Computed values

RPBE on r2SCAN+rVV10 geometries gives a shorted capacitor of tetragonal (P42/nmc) ZrO2 (100) between Ti-ended TiN(111) electrodes (8 cation planes thick, clamped to the polar phase's lattice, pseudocubic indices, fourfold axis in the plane along the polar phase's long axis, rock-salt TiN strained to fit the film, abrupt single-domain model) (remark: not checked against measurements; a band edge is near the Fermi level in r2SCAN+rVV10, so carriers may spill into the film) an out-of-plane E-field magnitude inside the film of 0.0 MV/cm. PBEsol on r2SCAN+rVV10 geometries gives a wurtzite AlN(0001) capacitor with Ti-terminated TiB2(0001) electrodes under short-circuit boundary conditions (8 cation planes thick, AlB2-type TiB2 strained to fit the film, abrupt single-domain model) (remark: not checked against measurements) an internal electric field along the film normal (positive along the polarization) of 10.7 MV/cm. TASK on r2SCAN+rVV10 geometries gives a ferroelectric Pca2_1 HfO2(001) film sandwiched between Ti(0001) electrodes under short-circuit conditions (8 cation planes thick, hcp Ti strained to fit the film, abrupt single-domain model, polarization counted from cubic fluorite) (remark: not checked against measurements) an internal electric field along the film normal (positive along the polarization) of -2.9 MV/cm. RPBE on r2SCAN+rVV10 geometries predicts that the short-circuited MoSi2/o-HfO2/MoSi2 heterostructure (polar Pca2_1 phase, Si-terminated electrodes, all layers (001)-oriented) (8 cation planes thick, tetragonal MoSi2 strained to fit the film, abrupt single-domain model, polarization counted from cubic fluorite) (remark: not checked against measurements) has an internal electric field along the film normal (positive along the polarization) of 3.7 MV/cm.